Crystal, Symmetry, System, Theory, Remark, Result
reactant complex of the gas-phase ligand exchange Co(tmeda)Cl2 + Al(C2H5)3 → Co(tmeda)(C2H5)Cl + Al(C2H5)2Cl, -, quartet; tmeda: tetramethylethylenediamine, ωB97M-V//ωB97X-D3(BJ), not checked against measurements, "H(298 K) − ΣH(free reactants, 298 K) -82.2 kJ mol⁻¹"
Pca2_1 HfO2 (011) slab in vacuum (8 cation layers), -, "polar axis c, with 1 × (O replaced by N on the positive face and H⁺ added on the negative face) per 37 Å² cell", r²SCAN on r²SCAN+rVV10 geometries, not checked against measurements; the bare film is only metastable, "reaction energy ΔEr of the bare film with NH3, releasing H2O, per pair of charges placed on the faces (negative if exothermic) 0.376 eV"
amorphous phase of InGaZnO4 (3 K/ps quench), -, "O atom (bonded to 2 In and 2 Ga; 2.77 Å from the defect) at interstitial H (charge -1; as a hydroxyl; nearest metals Zn at 2.5 Å, In at 2.6 Å, In at 2.7 Å, In at 2.7 Å and In at 2.7 Å)", LAK on r²SCAN geometries, "such values missed their lab check; a learned potential made the glass; metals trap two of the electrons, and in HSE06 such forms are almost never as stable as charge +1; includes a lasting rearrangement of the glass", ¹⁷O quadrupole coupling constant (C_Q) -1.60 MHz
OsAl, Pm-3m, "unsupported 0.43-nm-thick nanosheet with (111) faces, made, 5 atomic layers, both faces Al-terminated, 300 K, current along [10-1]", DFT-r2SCAN, "not checked against measurements; magnetic here, unlike the bulk, perhaps spuriously; functionals differ widely on its moments", ballistic electrical conductance per unit width with a rigid -0.2 eV shift of the Fermi level 3.55 G₀/nm; ballistic electrical conductance per unit width with a rigid -0.1 eV shift of the Fermi level 4.19 G₀/nm; ballistic electrical conductance per unit width with a rigid +0.1 eV shift of the Fermi level 5.82 G₀/nm; ballistic electrical conductance per unit width with a rigid +0.2 eV shift of the Fermi level 5.26 G₀/nm